DFT results

Compound; Symmetry; Case; Functional; Result
Co2Cu3NiAl6; Pm; +3% uniaxial strain along [001]; PBEsol; "DOS near EF (about ±0.4 eV) 0.385 states/eV per atom; total energy per atom referenced to zero strain 6.490 meV/atom; stress along the uniaxial loading direction (positive for tension) 5.959 GPa"
La2CuAu3Sn4; P-4m2; -; PBEsol; DOS near EF (about ±0.2 eV) 0.394 states/eV per atom